Simulation summary

PBE0-D3(BJ)/SMD//B3LYP-D4 gives SiH2(GeH3)-GeH3 + NH4⁺/F⁻ (aqueous Si–Ge cleavage, SiGe cluster model) (associative mechanism, not the lowest pathway located, 3 additional explicit waters, preformed etchant complex at 1 mol/L) (remark: this method missed its lab check; rough, as a constrained structure stands in for a saddle; ωB97M-V's barriers for Ge and SiGe are far above those from measured etch rates) a Gibbs energy barrier at 25 °C (largest rise from the reactants or any minimum reached first) of 105.0 kJ/mol.
r²SCAN-D4/SMD//B3LYP-D4 predicts that H2PO4⁻ attack in water that cleaves the Si–O bond of Si(OH)3-OGe(OH)3 (a molecular model of SiGe oxide) (3 additional explicit water molecules, 1 M etchant, associative mechanism) (remark: this method missed its lab check) has a Gibbs energy barrier at 25 °C (largest rise from the reactants or any minimum reached first) of 57.0 kJ/mol and a log10 of the Eyring rate per bond in s⁻¹ (25 °C, 1 mol/L of etchant) of 2.8.
ωB97M-V/C-PCM//B3LYP-D4 gives NH3-facilitated water attack on cluster-modeled SiGe (Si(OH)3-GeH3) with Si-Ge bond rupture in an aqueous medium (3 additional explicit water molecules, 1 M etchant, associative mechanism) (remark: this method missed its lab check; ωB97M-V's barriers for Ge and SiGe are far above those from measured etch rates) a Gibbs energy barrier at 25 °C (largest rise from the reactants or any minimum reached first) of 58.5 kJ/mol and a log10 of the Eyring rate per bond in s⁻¹ (25 °C, 1 mol/L of etchant) of 2.5.
LC-ωPBE-D3(BJ)/SMD//B3LYP-D4 gives Si–O bond cleavage by H2O in the titanium silicate cluster SiF3-OTi(OH)3 in aqueous solution (associative mechanism in pure water, 3 extra explicit H2O, alternative to the lowest-energy path found) (remark: this method missed its lab check; the metal has fewer neighbors than in many solids, so may react far more easily than its film; the metal may hold too few waters; forms with a further bridge, which can be much lower, were left out) a Gibbs energy barrier at 25 °C (largest rise from the reactants or any minimum reached first) of 55.9 kJ/mol.
PBE0-D3(BJ)/SMD//B3LYP-D4 gives the aqueous oxidation of the Si-Si bond of SiH3-SiH3 (a cluster model of silicon) by HO2⁻ (4 further explicit waters, etchant at 1 mol/L, multistep oxidation) (remark: this method missed its lab check) a Gibbs energy barrier at 25 °C (largest rise from the reactants or any minimum reached first) of 51.1 kJ/mol and a log10 of the Eyring rate per bond in s⁻¹ (25 °C, 1 mol/L of etchant) of 3.8.
ωB97M-V/SMD//B3LYP-D4 gives Y-O bond breaking by aqueous HF/H3O⁺ etchant in the Y(OH)2(H2O)-OSi(OH)3 cluster model of Y silicate (pathway via initial coordination of the entering group to the metal, an alternative to the lowest one located, 3 additional explicit waters, preassembled etchant at 1 mol/L) (remark: this method missed its lab check; the metal has fewer neighbors than in many solids, so may react far more easily than its film; the metal may hold too few waters; ωB97M-V's barriers on metals are below measured ones; forms with a further bridge, which can be much lower, were left out) a Gibbs energy barrier at 25 °C (largest rise from the reactants or any minimum reached first) of 47.9 kJ/mol.
r²SCAN-D4/SMD//B3LYP-D4 gives the aqueous cleavage of the Si-Cl bond of Si(SiH3)3-Cl (a cluster model of silicon after a halogen's etch) by HF2⁻ (no further explicit waters, etchant at 1 mol/L, associative path) (remark: this method missed its lab check; rough, as its top isn't a saddle; with so few waters the barrier may be far off) a Gibbs energy barrier at 25 °C (largest rise from the reactants or any minimum reached first) of 24.4 kJ/mol and a log10 of the Eyring rate per bond in s⁻¹ (25 °C, 1 mol/L of etchant) of 8.5.
ωB97M-V/C-PCM//B3LYP-D4 gives aqueous Mo-O scission with HF2⁻ as the etching species (MoO2(OH)-OMoO2OH cluster for MoO3) (explicit solvation by 3 extra H2O, etchant conc. 1 M, alternate mechanism to the lowest found, via initial addition of the new ligand to the metal) (remark: this method missed its lab check; the metal has fewer neighbors than in many solids, so may react far more easily than its film; the metal may hold too few waters; ωB97M-V's barriers on metals are below measured ones; forms with a further bridge, which can be much lower, were left out) a Gibbs energy barrier at 25 °C (largest rise from the reactants or any minimum reached first) of 45.5 kJ/mol.
ωB97M-V/C-PCM//B3LYP-D4 gives the Si-N cleavage reaction in silicon nitride wet etching by aqueous H2PO4⁻ (model cluster Si(NH2)2(OH)-NH2) (explicit solvation by 3 further H2O, 1 mol dm⁻³ etchant, associative mechanism as an alternative to the lowest route found) (remark: this method missed its lab check; ωB97M-V's Si-N barriers are far below those from measured etch rates) a Gibbs energy barrier at 25 °C (largest rise from the reactants or any minimum reached first) of 56.7 kJ/mol.
ωB97M-V/C-PCM//B3LYP-D4 gives the Al-N bond cleavage of AlF2(H2O)-NHAl(OH)2(H2O) by aqueous H2O2 on a path conserving the O-O bond of H2O2, with AlF2(H2O)-NHAl(OH)2(H2O) a cluster model of AlN (explicit solvation by 3 further H2O, 1 mol dm⁻³ etchant, mechanism in which the metal first coordinates the new ligand) (remark: this method missed its lab check; the metal has fewer neighbors than in many solids, so may react far more easily than its film; the metal may hold too few waters; ωB97M-V's barriers on metals are below measured ones; forms with a further bridge, which can be much lower, were left out) a Gibbs energy barrier at 25 °C (largest rise from the reactants or any minimum reached first) of 62.6 kJ/mol and a log10 of the Eyring rate per bond in s⁻¹ (25 °C, 1 mol/L of etchant) of 1.8.
PBE0-D3(BJ)/SMD//B3LYP-D4 gives the aqueous cleavage of the Si-O bond of Si(OH)3-OAl(OH)3⁻ (a cluster model of a silicate of Al) by HF with H3O⁺ (3 further explicit waters, etchant at 1 mol/L, its parts already together, an alternative to the lowest path found, associative path) (remark: this method missed its lab check; the metal has fewer neighbors than in many solids, so may react far more easily than its film; the metal may hold too few waters; forms with a further bridge, which can be much lower, were left out) a Gibbs energy barrier at 25 °C (largest rise from the reactants or any minimum reached first) of 53.6 kJ/mol.
ωB97M-V/C-PCM//B3LYP-D4 gives the aqueous cleavage of the Si-P bond of SiH2(OH)-PH2 (a cluster model of phosphorus-doped silicon) by F⁻ with NH4⁺ (3 extra explicit H2O, [preassociated etchant] = 1 M, associative mechanism) (remark: this method missed its lab check) a Gibbs energy barrier at 25 °C (largest rise from the reactants or any minimum reached first) of 39.3 kJ/mol and a log10 of the Eyring rate per bond in s⁻¹ (25 °C, 1 mol/L of preassociated etchant) of 5.9.
PBE0-D3(BJ)/SMD//B3LYP-D4 predicts that the Ta-N bond-breaking reaction in wet etching of an oxidized tantalum nitride surface (modeled as the cluster TaO(OH)2-NHTaO(OH)2) by aqueous HF (explicit solvation by 3 further H2O, 1 mol dm⁻³ etchant, mechanism in which the metal first coordinates the new ligand) (remark: this method missed its lab check; the metal has fewer neighbors than in many solids, so may react far more easily than its film; the metal may hold too few waters; ωB97M-V's barriers on metals are below measured ones; forms with a further bridge, which can be much lower, were left out) has a Gibbs energy barrier at 25 °C (largest rise from the reactants or any minimum reached first) of 46.0 kJ/mol and a log10 of the Eyring rate per bond in s⁻¹ (25 °C, 1 mol/L of etchant) of 4.7.
DLPNO-CCSD(T)/CBS//B3LYP-D4 plus ωB97M-V/SMD solvation predicts that the Si–Si bond-breaking reaction of NH4⁺/F⁻ with SiH(SiH3)(OH)-SiH3, a cluster model for silicon, in water (associative mechanism, not the lowest pathway located, 3 additional explicit waters, preformed etchant complex at 1 mol/L) (remark: this method missed its lab check) has a Gibbs energy barrier at 25 °C (largest rise from the reactants or any minimum reached first) of 70.8 kJ/mol.
PBE0-D3(BJ)/SMD//B3LYP-D4 gives aqueous Si-O scission with HF2⁻ as the etching species (SiF3-OSiH3 cluster for SiO2) (6 additional explicit water molecules, 1 M etchant, associative mechanism) (remark: this method missed its lab check) a Gibbs energy barrier at 25 °C (largest rise from the reactants or any minimum reached first) of 36.3 kJ/mol and a log10 of the Eyring rate per bond in s⁻¹ (25 °C, 1 mol/L of etchant) of 6.4.
PBE0-D3(BJ)/SMD//B3LYP-D4 predicts that the aqueous cleavage of the Si-C bond of Si(OH)2-CH2 in the ring Si(OH)2CH2(SiH2CH2) (a cluster model of SiC or SiCO) by water (extra explicit H2O: 3, medium: pure water, mechanism: direct with no adduct) (remark: this method missed its lab check) has a Gibbs energy barrier at 25 °C (largest rise from the reactants or any minimum reached first) of 119.4 kJ/mol and a log10 of the Eyring rate per bond in s⁻¹ (25 °C, in pure water) of -8.1.
LC-ωPBE-D3(BJ)/SMD//B3LYP-D4 predicts that the aqueous-phase reaction of HF2⁻ with Si(SiH3)(OH)2-SiH3 (Si cluster model) that breaks the Si-Si bond (2 additional explicit water molecules, 1 M etchant, associative mechanism) (remark: this method missed its lab check) has a Gibbs energy barrier at 25 °C (largest rise from the reactants or any minimum reached first) of 74.2 kJ/mol and a log10 of the Eyring rate per bond in s⁻¹ (25 °C, 1 mol/L of etchant) of -0.2.
LC-ωPBE-D3(BJ)/SMD//B3LYP-D4 gives neutral Ge–O bond hydrolysis in GeH2(SiH3)–OH (SiGe cluster model) in water (associative route in pure H₂O, 3 explicit waters in addition to the reactants) (remark: this method missed its lab check) a Gibbs energy barrier at 25 °C (largest rise from the reactants or any minimum reached first) of 104.0 kJ/mol and a log10 of the Eyring rate per bond in s⁻¹ (25 °C, in pure water) of -5.4.
LC-ωPBE-D3(BJ)/SMD//B3LYP-D4 gives the reaction Si(OH)3-OH + F⁻ (Si–O cleavage, aq) (explicit solvation by 4 further H2O, 1 mol dm⁻³ etchant, associative mechanism as an alternative to the lowest route found) (remark: this method missed its lab check) a Gibbs energy barrier at 25 °C (largest rise from the reactants or any minimum reached first) of 77.7 kJ/mol.
LC-ωPBE-D3(BJ)/SMD//B3LYP-D4 predicts that the aqueous cleavage of the Si-Si bond of SiH(OSiH3)2-SiH3 (a cluster model of silicon's native oxide) by water (helped by NH3) (3 further explicit waters, etchant at 1 mol/L, associative path) (remark: this method missed its lab check) has a Gibbs energy barrier at 25 °C (largest rise from the reactants or any minimum reached first) of 61.5 kJ/mol and a log10 of the Eyring rate per bond in s⁻¹ (25 °C, 1 mol/L of etchant) of 2.0.
r²SCAN-D4/SMD//B3LYP-D4 gives the aqueous cleavage of the Si-N bond of Si(NHSiH3)2F-NHSiH3 (a cluster model of silicon nitride) by water (helped by acetic acid) (3 further explicit waters, etchant at 1 mol/L, associative path) (remark: this method missed its lab check; ωB97M-V's Si-N barriers are far below those from measured etch rates) a Gibbs energy barrier at 25 °C (largest rise from the reactants or any minimum reached first) of 39.2 kJ/mol and a log10 of the Eyring rate per bond in s⁻¹ (25 °C, 1 mol/L of etchant) of 5.9.
r²SCAN-D4/SMD//B3LYP-D4 predicts that the aqueous cleavage of the Si-Si bond of SiH2(OH)-SiH3 (a cluster model of silicon) by NH2O⁻ (3 further explicit waters, etchant at 1 mol/L, associative path) (remark: this method missed its lab check) has a Gibbs energy barrier at 25 °C (largest rise from the reactants or any minimum reached first) of 40.9 kJ/mol and a log10 of the Eyring rate per bond in s⁻¹ (25 °C, 1 mol/L of etchant) of 5.6.
LC-ωPBE-D3(BJ)/SMD//B3LYP-D4 predicts that the aqueous reaction of water with Si(OH)3-NH2 (a model cluster for silicon nitride) that breaks the Si–N bond with the help of H2PO4⁻ (explicit solvation by 3 further H2O, 1 mol dm⁻³ etchant, associative mechanism as an alternative to the lowest route found) (remark: this method missed its lab check; ωB97M-V's Si-N barriers are far below those from measured etch rates) has a Gibbs energy barrier at 25 °C (largest rise from the reactants or any minimum reached first) of 30.5 kJ/mol.
ωB97M-V/C-PCM//B3LYP-D4 predicts that the aqueous cleavage of the Ti-N bond of Ti(OH)3-NHTi(OH)3 (a cluster model of the oxidised surface of a nitride of Ti) by HO2⁻ (keeping its O-O bond) (3 further explicit waters, etchant at 1 mol/L, a path on which the metal first binds the new group) (remark: this method missed its lab check; the metal has fewer neighbors than in many solids, so may react far more easily than its film; the metal may hold too few waters; ωB97M-V's barriers on metals are below measured ones; forms with a further bridge, which can be much lower, were left out) has a Gibbs energy barrier at 25 °C (largest rise from the reactants or any minimum reached first) of 15.5 kJ/mol and a log10 of the Eyring rate per bond in s⁻¹ (25 °C, 1 mol/L of etchant) of 10.1.
LC-ωPBE-D3(BJ)/SMD//B3LYP-D4 predicts that the aqueous oxidation of the Si-Si bond of SiF3-SiH(SiH3)2 (a cluster model of silicon) by HO2⁻ (3 further explicit waters, etchant at 1 mol/L, an alternative to the lowest path found, multistep oxidation) (remark: this method missed its lab check; rough, as a constrained structure stands in for a saddle) has a Gibbs energy barrier at 25 °C (largest rise from the reactants or any minimum reached first) of 61.9 kJ/mol.
ωB97M-V/SMD//B3LYP-D4 gives the aqueous oxidation of the Ge-Ge bond of GeH(OH)2-GeH3 (a cluster model of germanium) by H2SO5 (3 further explicit waters, etchant at 1 mol/L, its parts already together, multistep oxidation) (remark: this method missed its lab check; B3LYP-D4 and ωB97M-V disagree, so the saddle may be misplaced; probably too high, as this functional overestimates saddles with a long O-O bond; ωB97M-V's barriers for Ge and SiGe are far above those from measured etch rates) a Gibbs energy barrier at 25 °C (largest rise from the reactants or any minimum reached first) of 98.9 kJ/mol and a log10 of the Eyring rate per bond in s⁻¹ (25 °C, 1 mol/L of preassociated etchant) of -4.5.
LC-ωPBE-D3(BJ)/SMD//B3LYP-D4 gives the aqueous cleavage of the Zr-O bond of ZrF3-OZr(OH)3 (a cluster model of ZrO2) by acid hydrolysis with H3O⁺ (3 further explicit waters, etchant at 1 mol/L, hydrolysis) (remark: this method missed its lab check; the metal has fewer neighbors than in many solids, so may react far more easily than its film; the metal may hold too few waters; ωB97M-V's barriers on metals are below measured ones; forms with a further bridge, which can be much lower, were left out) a Gibbs energy barrier at 25 °C (largest rise from the reactants or any minimum reached first) of 53.6 kJ/mol and a log10 of the Eyring rate per bond in s⁻¹ (25 °C, 1 mol/L of etchant) of 3.4.
LC-ωPBE-D3(BJ)/SMD//B3LYP-D4 predicts that HF-induced Ga–O bond scission in Ga(OH)2(H2O)-OSi(OH)3 (a cluster representing gallium silicate) in water (explicit solvation by 3 further H2O, 1 mol dm⁻³ etchant, mechanism in which the metal first coordinates the new ligand) (remark: this method missed its lab check; the metal has fewer neighbors than in many solids, so may react far more easily than its film; the metal may hold too few waters; ωB97M-V's barriers on metals are below measured ones; forms with a further bridge, which can be much lower, were left out) has a Gibbs energy barrier at 25 °C (largest rise from the reactants or any minimum reached first) of 33.8 kJ/mol and a log10 of the Eyring rate per bond in s⁻¹ (25 °C, 1 mol/L of etchant) of 6.9.
ωB97M-V/C-PCM//B3LYP-D4 predicts that the breaking of the Al-P bond in a cluster model of AlP, Al(OH)2(H2O)-PH2, on reaction with HF in the aqueous phase (explicit solvation by 3 further H2O, 1 mol dm⁻³ etchant, mechanism in which the metal first coordinates the new ligand) (remark: this method missed its lab check; the metal has fewer neighbors than in many solids, so may react far more easily than its film; the metal may hold too few waters; ωB97M-V's barriers on metals are below measured ones) has a Gibbs energy barrier at 25 °C (largest rise from the reactants or any minimum reached first) of 41.3 kJ/mol and a log10 of the Eyring rate per bond in s⁻¹ (25 °C, 1 mol/L of etchant) of 5.6.
ωB97M-V/C-PCM//B3LYP-D4 predicts that the aqueous cleavage of the Zr-N bond of ZrF3-NH2 (a cluster model of the oxidised surface of a nitride of Zr) by HF (3 further explicit waters, etchant at 1 mol/L, a path on which the metal first binds the new group) (remark: this method missed its lab check; the metal has fewer neighbors than in many solids, so may react far more easily than its film; the metal may hold too few waters; ωB97M-V's barriers on metals are below measured ones) has a Gibbs energy barrier at 25 °C (largest rise from the reactants or any minimum reached first) of 46.0 kJ/mol and a log10 of the Eyring rate per bond in s⁻¹ (25 °C, 1 mol/L of etchant) of 4.7.